DFT results

- TaNiP (space group Pnma): DFT (r2SCAN) E_f -0.80 eV per atom
- Ba4IrO6(12-32) (space group R-3c, no. 167): r2SCAN+rVV10 surface energy 1.02 J/m2